First-principles data

Q: What does r²SCAN give for Zr4InGeC2 [P-6m2]?
A: The resistivity–mean free path product along the worst axis is 30.7 ×10⁻¹⁶ Ω m².

Task: estimate the r²SCAN result for In3 Sn2 Sr2 [C2/m].
Answer: resistivity–mean free path product along the worst axis 25.9 ×10⁻¹⁶ Ω m²

Q: What does r²SCAN give for MgPd9Sb2 [P4/mmm]?
A: The resistivity–mean free path product along the worst axis is 43.7 ×10⁻¹⁶ Ω m².

Q: What does r²SCAN give for Cu2 In1 Tb2 [P4/mbm]?
A: The resistivity–mean free path product along the worst axis is 19.1 ×10⁻¹⁶ Ω m².

Q: What does r²SCAN give for Ca4Rh4Si3 [C2/c]?
A: The resistivity–mean free path product along the worst axis is 38.3 ×10⁻¹⁶ Ω m².

Q: What does r²SCAN give for Al1 Sc5 [P4/mmm]?
A: The resistivity–mean free path product along the worst axis is 110 ×10⁻¹⁶ Ω m² and the current spin polarization is 35 %.

Task: estimate the r²SCAN result for Fe14 Ge1 W1 [Cmmm].
Answer: resistivity–mean free path product along the worst axis 23.5 ×10⁻¹⁶ Ω m² and current spin polarization 37 %

Task: estimate the r²SCAN result for HfMnZn17 [R3m].
Answer: resistivity–mean free path product along the worst axis 23.7 ×10⁻¹⁶ Ω m² and current spin polarization -12 %

Q: What does r²SCAN give for Ag1 Sc6 Zn5 [Cmmm]?
A: The resistivity–mean free path product along the worst axis is 16.2 ×10⁻¹⁶ Ω m².

Task: estimate the r²SCAN result for Sc2 Se1 Si1 [R-3m].
Answer: resistivity–mean free path product along the worst axis 50.6 ×10⁻¹⁶ Ω m²

Q: What does r2SCAN+rVV10 give for Ca2 Sc1 Te4 Y1 [P2/m]?
A: The resistivity–mean free path product along the worst axis is 33.4 ×10⁻¹⁶ Ω m².

Q: What does r²SCAN give for At1 K4 O6 [R-3c]?
A: The resistivity–mean free path product along the worst axis is 232 ×10⁻¹⁶ Ω m² and the current spin polarization is -100 %.

Q: What does r²SCAN give for BaPd2PtAs2 [I4/mmm]?
A: The resistivity–mean free path product along the worst axis is 24.2 ×10⁻¹⁶ Ω m².

Task: estimate the r²SCAN result for Al1 Ga1 Ir4 Sc2 [P4/mmm].
Answer: resistivity–mean free path product along the worst axis 78.4 ×10⁻¹⁶ Ω m²

Task: estimate the r²SCAN result for Cu1 N2 Zr4 [Cmcm].
Answer: resistivity–mean free path product along the worst axis 30.0 ×10⁻¹⁶ Ω m²

Q: What does r²SCAN give for Sc2 Sn1 Y1 [P4/mmm]?
A: The resistivity–mean free path product along the worst axis is 23.0 ×10⁻¹⁶ Ω m² and the current spin polarization is 20 %.

Q: What does r²SCAN give for Al2 Ge1 La2 [Cmcm]?
A: The resistivity–mean free path product along the worst axis is 81.1 ×10⁻¹⁶ Ω m² and the current spin polarization is 34 %.

Q: What does r²SCAN give for Ni1 Pd2 Sc4 Zn1 [R-3m]?
A: The resistivity–mean free path product along the worst axis is 10.6 ×10⁻¹⁶ Ω m².

Q: What does r2SCAN+rVV10 give for Br9 Cs3 Cu2 Sn1 [P-3m1]?
A: The resistivity–mean free path product along the worst axis is 88.6 ×10⁻¹⁶ Ω m² and the current spin polarization is -12 %.

Task: estimate the r2SCAN+rVV10 result for Ca4 Rh1 [Cmce].
Answer: resistivity–mean free path product along the worst axis 26.2 ×10⁻¹⁶ Ω m²

Task: estimate the r²SCAN result for As1 Bi3 Pd4 Sr2 [P-4m2].
Answer: resistivity–mean free path product along the worst axis 76.5 ×10⁻¹⁶ Ω m²

Q: What does r²SCAN give for Ga1 In2 Pt9 [P4/mmm]?
A: The resistivity–mean free path product along the worst axis is 17.0 ×10⁻¹⁶ Ω m².

Task: estimate the r²SCAN result for CaRhGa2 [Pnma].
Answer: resistivity–mean free path product along the worst axis 41.2 ×10⁻¹⁶ Ω m²

Task: estimate the r²SCAN result for Mg1 Ni2 Sc2 [P4/mbm].
Answer: resistivity–mean free path product along the worst axis 19.2 ×10⁻¹⁶ Ω m²

Task: estimate the r²SCAN result for As4 Ni7 Zr3 [C2/m].
Answer: resistivity–mean free path product along the worst axis 38.2 ×10⁻¹⁶ Ω m²

Task: estimate the r²SCAN result for Hf2Ni2Pd2InAl [P-4m2].
Answer: resistivity–mean free path product along the worst axis 12.9 ×10⁻¹⁶ Ω m²

Q: What does r²SCAN give for La3 Ni1 Sn7 [Amm2]?
A: The resistivity–mean free path product along the worst axis is 48.2 ×10⁻¹⁶ Ω m².

Q: What does r²SCAN give for In1 Pd1 Y2 [P4/mmm]?
A: The resistivity–mean free path product along the worst axis is 17.2 ×10⁻¹⁶ Ω m².

Q: What does r²SCAN give for ScPtGaGe [Amm2]?
A: The resistivity–mean free path product along the worst axis is 23.8 ×10⁻¹⁶ Ω m².

Task: estimate the r²SCAN result for La3 Pt8 Rh1 [R-3m].
Answer: resistivity–mean free path product along the worst axis 30.3 ×10⁻¹⁶ Ω m²

Q: What does r²SCAN give for Ga1 Mg3 Zn1 [P1]?
A: The resistivity–mean free path product along the worst axis is 20.0 ×10⁻¹⁶ Ω m².

Q: What does r2SCAN+rVV10 give for BiInSe2 [R-3m]?
A: The resistivity–mean free path product along the worst axis is 450 ×10⁻¹⁶ Ω m².